Calculated properties

With DFT (PBEsol), we obtain for C4 Ge1 Si3 Ta2 (#119) a volume of 13.5 Å³/atom. With optB88-vdW, we obtain for La6 S1 Sb3 Se2 (#12) a volume of 31.6 Å³/atom.